First-principles data

- Ti6GaBSb in P-6, neutral Ti vacancy (14-fold site), 27-atom cell, from the pure elements: PET-MAD-S 1.6 (machine-learned potential) formation energy 3.3 eV